crystal, case, functional, remark, "energy change on filling the oxygen vacancy from ½Cl2 (charge 0 before and +1 after, Fermi level at the conduction band edge, negative if favourable) [eV]", "energy change on filling the oxygen vacancy from ½Cl2 (charge +2 before and +1 after, Fermi level at the conduction band edge, negative if favourable) [eV]"
one Cl atom replacing one O atom in a-InGaZnO4, "at an O site originally bonded to In at 2.06 Å, Zn at 2.16 Å, In at 2.21 Å, In at 2.24 Å", r2SCAN, a learned potential made the glass; not checked against measurements; one site in one model; includes a lasting rearrangement of the glass, -1.84, -2.30